Simulation summary

With r2SCAN meta-GGA, we obtain for defect chalcopyrite CdAl2S4 in I-4 (at 600 K) a heat-carrier mean free path (median) of 61 nm, a median group speed of heat-conducting phonon modes of 2.6 km s⁻¹ and a median relaxation time of heat-carrying phonons of 23 ps.